Calculated properties

Formula, Space group, Case, Method, Remark, Result
"the aqueous conversion of [Ge(C2H2O3)(OH)4]²⁻ (octahedral, singlet, ligand bound by 1 alcohol O and 1 carboxyl O) to [Ge(C2H2O3)(OH)4]²⁻ (trigonal bipyramidal, singlet, ligand bound by 1 alcohol O)", -, "ligand, in any protonation state: glycolate", ωB97M-V/SMD//B3LYP-D4 with no outer waters, not checked against measurements, standard Gibbs energy difference (products − reactants) at 25 °C 15.8 kJ/mol
bare Ir(111) surface, -, "band of the wag of CH2 bonded to C and Ir (mixed with the rock of CH3 bonded to C; one mode per cell) at the reacting site before the step Et* + H* → C2H6 (earlier: C2H6 dissociates at a bond to H), cell area 1.0 nm²", r²SCAN+rVV10, such values missed their lab check in r2SCAN+rVV10, harmonic normal-mode frequency 1160 1/cm; harmonic vibrational frequency upon H-to-D isotopic substitution 931 1/cm
gaseous IrBr4, -, name: iridium tetrabromide, G0W0@ωB97X-D3(BJ)//ωB97X-D3(BJ), not checked against measurements; a ground state's spin is unsure, "vertical ionization energy from occupied level 1 (counted from the HOMO, degenerate levels as one) 9.2 eV; vertical ionization energy from occupied level 2 (counted from the HOMO, degenerate levels as one) 9.4 eV; vertical ionization energy from occupied level 3 (counted from the HOMO, degenerate levels as one) 9.8 eV; vertical ionization energy from occupied level 4 (counted from the HOMO, degenerate levels as one) 10.6 eV; vertical ionization energy from occupied level 5 (counted from the HOMO, degenerate levels as one) 10.9 eV; vertical ionization energy from occupied level 6 (counted from the HOMO, degenerate levels as one) 11.8 eV"
"C54-type TiSi2(001), clean and reconstructed, after Br adsorption at 3.8 nm⁻²", -, "reaction HBr(g) → Br(surface) + 1/2 H2(g), 1.57 nm² surface cell", RPBE//r²SCAN+rVV10, "not checked against measurements; a rebuilt layer, which a real surface needn't reach", mean reaction energy between zero coverage and this coverage -1.44 eV
monoclinic hafnia, -, "vacant oxygen site adjacent to a lutetium dopant on a hafnium site, oxygen site having 3 hafnium neighbours, mean distance 2.08 Å, excess of spin-up over spin-down worth 1 μB at charge 0 and 0 μB at charge -1", r2SCAN meta-GGA, -, "ΔQ in the one-dimensional configuration coordinate diagram (0/-1) 2.92 amu^½ Å; max. atomic displacement, 0/-1 0.13 angstrom"
"1.4×10²¹ cm⁻³ Be-doped InAlP2 (P-4m2 host, In-site dopant fraction 12.5%)", -, "ordered-alloy model without spin-orbit coupling, periodic arrangement of neutral dopant atoms, undoped bulk r2SCAN cell dimensions", TASK on r²SCAN geometries, not checked against measurements, number of free holes contributed by each dopant atom 1
amorphous SiO2 with 4.1×10¹⁴ F atoms/cm², -, "ligand transfer F* + SnCl4 → Cl* + SnFCl3, which hands Cl to a top Si atom (originally bonded to 3 O and 1 F), 1.45 nm² surface cell", ωB97M-V//r²SCAN+rVV10, "r2SCAN+rVV10 missed its lab check on barriers; one patch of a glass that a learned potential made; the surface is metastable, as it has a lower form", "activation barrier relative to the adsorbed state 1.65 eV; TS energy relative to separated reactants 1.01 eV; transition-state energy relative to the adsorbed products 0.50 eV; overall barrier height with desorption, max(E_j − E_i) for state j after state i 1.65 eV"
pristine W(110), -, "Al atom (bonded to 3 C, and to 3 W of the surface) of intact adsorbed AlMe3, adsorbed at an areal density of 0.88/nm²", PBEsol ΔSCF on r²SCAN+rVV10 geometries, "its lab check passed, but had no case like this; its calibration, in a metal, may not carry over; at best metastable, as a reacted form is lower", Al 2p3/2 core-level binding energy relative to E_F (calibrated against one experimental peak) 72.17 eV
bare (110) facet of InAs, -, "etch step *InCl2 + Cl2(g) → *InCl2-Cl + Cl (on 1 As) (Cl2 splitting its Cl-Cl bond; once the site has reacted with 2 Cl2), 1.57 nm² surface cell", r²SCAN+rVV10, not checked against measurements; other bonds change too; the product isn't quite the equation's, energy change from the separated reactants to the product -1.98 eV
amorphous InGaZnO4 cooled from the melt at 3 K/ps, -, "O atom (neighbours Zn at 2.13 Å (which has 4 O), In at 2.16 Å (5 O), In at 2.16 Å (4 O), In at 2.28 Å (5 O); 2.83 Å from the defect) at an O vacancy (charge +2; the missing O was bonded to 3 In; nearest metals In at 2.2 Å, In at 2.3 Å, In at 2.4 Å, Zn at 2.8 Å and Ga at 3.4 Å), 1 eV line broadening, absolute energy scale set by the measured peak of ZnO", r²SCAN with a full core hole, such values missed their lab check; a learned potential made the glass; includes a lasting rearrangement of the glass, photon energy at which the O K-edge absorption cross section first reaches 0.25 Mb 531.62 eV; centre of gravity of the oxygen K-edge X-ray absorption spectrum over 528–548 eV 537.97 eV; O K-edge XANES peak energy (peak 1 of 2) 533.0 eV; absorption peak position E_peak at the O K edge (peak 2 of 2) 536.2 eV
reaction Al(C2H5)* + H* → Al* + C2H6* on Al/Ru-terminated RuAl(110), -, -, harmonic transition-state theory on rev-vdW-DF2, this method missed its lab check on barriers, "log10 of the forward reaction rate per site in s⁻¹ at unit coverages and 200 °C -4.1; log10 of the forward reaction rate per site in s⁻¹ at unit coverages and 300 °C -1.1; log10 of the forward reaction rate per site in s⁻¹ at unit coverages and 400 °C 1.0; log10(k_rev/s⁻¹) at 300 °C, per site at unit coverages 2.4"
2H-aluminum nitride, -, "magnesium dopant on an aluminum site adjacent to a carbon dopant on a nitrogen site, charge -1, spin 1/2, about C3v symmetry, nucleus: Al with 4 N at 1.88 to 1.90 Å, 4.25 Å from the atom with the most spin, mean of 6 alike", HSE06 hybrid DFT, the isotropic part lacks core polarization, principal ²⁷Al hyperfine coupling of smallest magnitude 0.16 MHz; aluminum-27 A-tensor principal value ranked second by magnitude 0.53 MHz; largest-magnitude principal component of A(²⁷Al) 1.60 MHz
amorphous phase of La2Si2O7, -, "reaction Si-O + HF → Si-F + H-O of one molecule with one Si-O bond, at one 1.63 Å bond between the attacked Si (bonded to 4 O) and the leaving O (bonded to 1 Si and 2 La, at 94° and 133° to the bond), selected for its low transition state", r²SCAN on r²SCAN+rVV10 geometries, the same calculation in r2SCAN+rVV10 missed its lab check on reaction energies; a learned potential made the glass; other bonds change too; the search is unsure in glasses with a metal; the molecule splits at another bond first; the attacked bond doesn't fully break, reaction energy relative to the gas-phase molecule and the pristine glass (negative = exothermic) -0.37 eV
bixbyite indium(III) oxide, -, "carbon dopant on an oxygen site, charge +3, spin 1/2, about C1 symmetry, nucleus: In with 5 O at 2.11 to 2.18 Å, 3.32 Å from the atom with the most spin", r²SCAN on HSE06 geometries, this charge is never the stable one, NQCC of ¹¹⁵In 129 MHz; Voronoi spin population of the atom 0.141 electrons
bare Ta(100), -, "recoil ejection of Ta from the surface, kick along the outward normal to the Ta atom, which has 9 Ta-Ta bonds to the surface and is outermost, 0.87 nm² cell at 0 K, one trajectory after a recoil of 9.841 eV", r²SCAN molecular dynamics, -, normal component of the Ta kinetic energy after 185.53 fs 1.02 eV; normal component of the Ta kinetic energy after 233.53 fs 0.78 eV; normal component of the Ta kinetic energy after 293.53 fs 0.61 eV
"HF/hydroxylated m-ZrO2(001), θ(HF) = 5.6 nm⁻², bridging OH before adsorption 7.5 nm⁻²", -, "reaction HF(g) → HF(surface, split or whole), 1.07 nm² surface cell", (RPA+rSE)@PBEsol//r²SCAN+rVV10, "not checked against measurements; a lower structure may exist; a rebuilt layer, which a real surface needn't reach; rSE may overbind here", mean reaction energy between zero coverage and this coverage -1.54 eV
silicon carbide, F-43m, "Li_i at the Si core of the Lomer edge dislocation, Burgers vector 1/2⟨110⟩, line along ⟨110⟩, glide plane (001), core structure: 5/7 ring, one defect per 12.3 Å of line", HSE06 on r²SCAN geometries, the same calculation in r2SCAN missed its lab check in Si; the crystal between the cell's cores is strongly sheared, binding energy to the dislocation (positive = attractive) at a Fermi level 0.34 eV above the VBM 1.58 eV; binding energy to the dislocation (positive = attractive) at a Fermi level 2.18 eV above the VBM 1.58 eV
a-GaZnO (Ga:Zn = 1:1), -, "Zn atom (bonded to 4 O; 2.44 Å from the defect) at interstitial H (charge +1; as a hydroxyl; nearest metals Zn at 2.4 Å, Zn at 2.4 Å, Zn at 2.6 Å, Ga at 2.7 Å and Zn at 2.7 Å)", r2SCAN meta-GGA, "not checked against measurements; a learned potential made the glass; includes a lasting rearrangement of the glass; without the cell's charged background, about 0.2 eV higher per unit of positive charge; with the core hole its sign may differ", initial-state Zn 1s core-level binding energy shift relative to the Zn average in the defect-free film 0.13 eV; initial-state Zn 1s core-level binding energy shift relative to the same atom in the defect-free structure -0.27 eV
"amorphous multicomponent oxide with In, Ga and Zn cations in a mole ratio of 1:3:6", -, "In atom (bonded to 6 O; 3.80 Å from the defect) at an O vacancy (charge 0; the missing O was bonded to 2 Ga and 1 Zn; nearest metals Ga at 1.0 Å, Ga at 2.0 Å, Zn at 2.4 Å, Zn at 3.1 Å and Zn at 3.6 Å)", HSE06 on r²SCAN geometries, "such values missed their lab check, which had only other elements; a learned potential made the glass", C_Q(¹¹⁵In) 233 MHz
a-InZnO (In:Zn = 1:5), -, "Zn atom (neighbours O at 1.93, 2.00 and 2.07 Å; H at 1.62 Å; nearest metal Zn at 2.57 Å; 1.62 Å from the defect) at an O vacancy holding one H (charge +1; as H on metal; the missing O was bonded to 4 Zn; nearest metals Zn at 1.9 Å, Zn at 2.0 Å, Zn at 2.1 Å, Zn at 3.1 Å and Zn at 3.1 Å)", LAK ΔSCF on r²SCAN geometries, "not checked against measurements; a learned potential made the glass; without the cell's charged background, about 0.2 eV higher per unit of positive charge", Zn 2p core-level binding energy shift relative to the Zn average in the defect-free film 0.46 eV
Al(iPr-amd)Cl2 adsorbed on Al/Cu-terminated η2-CuAl(001) (axes b < c < a), -, "iPr-amd: N,N'-diisopropylacetamidinate", rev-vdW-DF2, -, change in zero-point energy upon adsorption 0 eV; Bader charge on the adsorbate (net) -0.55 e; work function shift on adsorption at 1 adsorbate per 1.48 nm² -0.88 eV; upper end of the adsorbate's harmonic vibrational spectrum 3063 1/cm
H2O* → OH* + H* on Mo(110) precovered with 8.9 Cl/nm², -, surface cell area 1.12 nm², harmonic transition-state theory on RPBE//rev-vdW-DF2, "the layer rearranges into a higher form than its reference, and a lower one may exist; the barrier may be too high, as the path starts above the reactants' lowest state", "log10(k_rev/s⁻¹) at 300 °C, per site at unit coverages -0.2"
interstitial In in amorphous LaAlO3, -, "q = +3, midgap Fermi level, mean over the most stable site in each supercell", HSE06 on r²SCAN geometries, not checked against measurements; a learned potential made the glass, dissolution energy with respect to a free In atom -1.67 eV
zirconium disilicide, Cmcm, "iron dopant on a zirconium site, element-rich limits at μ_i = μ_i(pure element) or where a vacancy formation energy reaches zero, other compounds neglected", PBEsol on r²SCAN geometries, not checked against measurements; may not be converged with the cell's size, "defect formation energy of dissolved Fe, Zr-rich chemical potentials, bulk Fe reference 3.29 eV; defect formation energy of dissolved Fe, Si-rich chemical potentials, bulk Fe reference 1.01 eV"
second transition state in the aqueous cleavage of the Si-O bond of Si(OH)F2-OH by H2PO4⁻, -, "3 further explicit waters, etchant at 1 mol/L, associative path; at this point: H transfer", ωB97M-V/SMD//B3LYP-D4, -, Si(central)–O(leaving) Wiberg index 0.47; intrinsic atomic orbital partial charge on the central silicon atom 1.97 e; IAO atomic charge on the departing O atom -0.78 e
MgZnO2 (Pmc21) with Sb on 3.12% of the Mg sites (6.6×10²⁰ cm⁻³), -, "ordered alloy, periodic array of neutral dopants, at the undoped r2SCAN lattice, no spin-orbit coupling", r2SCAN meta-GGA, the same calculation in HSE06 missed its lab check, calculated doping-induced change in the separation of the host-like conduction and valence band edges 0.148 eV
cristobalite-like germanium diselenide, I-42d, cadmium dopant on a germanium site, DD-RSH-CAM, -, (−2/0) thermodynamic transition level above the valence band edge 1.33 eV; (−2/0) thermodynamic transition level below the conduction band edge 1.52 eV
Pd2Si, P-62m, "Sn on Pd's site, the lowest of the inequivalent sites", r2SCAN meta-GGA, -, Bader charge on Sn 0.69 e; local magnetic moment on Sn 0 μB; defect relaxation volume 14.9 Å³; minimum Sn-Pd distance 2.63 angstrom; minimum Sn-Si distance 2.91 angstrom
SiH2I2* → SiHI2* + H* on Ni/Si-terminated NiSi(111) with 1.9 acac per nm², -, "1.54 nm² cell, acac: acetylacetonate", RPBE//rev-vdW-DF2, not checked against measurements, energy of reaction with all species adsorbed separately -0.88 eV
exchange reaction Al(CH3)2Cl(g) + SiH2I2(g) → Al(CH3)ClI(g) + SiH2ICH3(g), -, -, PBE0-D3(BJ)//ωB97X-D3(BJ), not checked against measurements, ΔH_rxn at 298 K -71.7 kJ/mol
"PH3 on a β-Si3N4(10-10) substrate with NH2 and NH areal densities of 4.5 and 4.5 nm⁻², respectively", -, "not dissociated, surface concentration 0.76E14 cm-2", RPBE-D3//r²SCAN+rVV10, not checked against measurements, E_ads (negative for stable adsorption) -0.34 eV
β-Ga2O3, C2/m, "C on O's site next to Ca on Ga's site, charge 0, spin 1/2, on the O site with 3 Ga at a mean 1.91 Å and the Ga site with 6 O at a mean 2.00 Å, about C1 symmetry, nucleus: Ga with 3 O at 1.84 to 1.87 Å and 1 C at 1.95 Å, 1.95 Å from the atom with the most spin", r²SCAN on HSE06 geometries, the isotropic part lacks core polarization; in a test radical the isotropic part was over 25% off the all-electron value, isotropic hf interaction constant a of ⁶⁹Ga -115 MHz; anisotropic part (A∥ − a_iso)/2 of the ⁶⁹Ga hyperfine interaction 9.08 MHz